Computed values

At the r²SCAN level, chlorine at the sulfur position (3-fold site) in trigonal Ge3C2S2 in P3 (substitution level 1/8) shows a mean density of states in a window of roughly ±0.4 eV centred on EF of 0.209 states/eV per atom.
At the GGA-PBEsol level, Ga2Al4P3Sb3 in Pm shows a longitudinal wave speed cL in a polycrystal of 5.343 km s⁻¹, a transverse acoustic velocity vT in polycrystalline form of 3.019 km s⁻¹ and a Debye temperature from elastic constants of 344.8 K.
According to GGA-PBEsol, a neutral palladium antisite on the cobalt site in rhombohedral CoPd in R-3m (32-atom host supercell, Pd-rich regime) has an E_form of -0.05 eV.
At the PBE+D3(BJ) level, a sheet of YNbSe4 in P2/m (3 layers) shows a computed electronic band gap of 0.00 eV.
According to MACE-MPA-0 (machine-learned potential), monoclinic InGaAl4N6 in Cm has a Hill-averaged shear modulus GH of 98.76 GPa, a Young's modulus (Voigt–Reuss–Hill average) of 249.1 GPa, a Γ-point frequency of the computational cell's topmost phonon branch of 772.8 cm^-1 and an alloy formation enthalpy from the Cm parent compounds GaAl2N3 and InAl2N3 of 13.10 meV per atom.
At the DFT-LDA level, the (001) tetragonal GeO2 surface in P43212 (9.1 Å thin film) shows an IP of 8.37 eV.
According to r²SCAN, the (110) orthorhombic RuCo3Ni2 surface in Pmmm (4.1 Å thin film) has a mean density of states in a window of roughly ±0.2 eV centred on EF of 0.931 states/eV per atom, a spin polarisation in the vicinity of the Fermi level of -40.72 % and a maximum site-projected spin moment of 1.996 Bohr magnetons.
At the GGA-PBEsol level, a (100) film of SnO2 (about 11 Å thick) shows a computed lowest direct band-gap energy E_dir of 1.222 eV.
At the GGA-PBEsol level, beta-Sn3N4 shows a mean atomic volume of 16.6 Å³ per atom.
According to GGA-PBEsol, orthorhombic MnFePtNi9 in Amm2 has a D_calc of 10.44 g cm⁻³, a mean distance to the closest neighbouring atom of 2.457 Å, a unit cell dimension a of 3.524 Å, a lattice constant b of 5.008 Å, a unit-cell parameter c of 15.04 Å and an average nearest-neighbor distance around Mn (CN = 12) of 2.492 Å.
At the GGA-PBE level, the (11-20) trigonal ordered Mg0.5Zn0.5O surface in P3m1 (8.2 Å thin film) shows an EA of 3.54 eV.
At the revPBE level, orthorhombic MgCd2STe2 in Imm2 (in-plane biaxial strain of +2%, (100)-oriented, i.e. {100} in the tetragonal setting) shows a computed largest spacing between adjacent energy levels near the Fermi level of 0.752 eV and a computed occupied-unoccupied gap of 0.752 eV.
At the r²SCAN level, hexagonal LiNbO2 in P63/mmc shows a computed electronic band gap of 1.84 eV.
At the DFT-LDA level, boron at the carbon position in tetragonal ordered Si1.5Ge0.5C in I-4m2 (substitution level 1/10) (remark: doubtful: it includes the strain energy of another functional's geometry) shows a substitution energy E_sub of -0.52 eV.
In the lab, Pt (Fm-3m) shows a mean surface energy of 2.28 J/m² (at the melting point). According to PET-OMAD-S (machine-learned potential), the (111) Pt surface (6.8 Å thin film) has a surface energy per unit area of 1.63 J/m^2.
According to r²SCAN, Al3P2As in Imm2 has a computed lowest direct band-gap energy E_dir of 1.942 eV.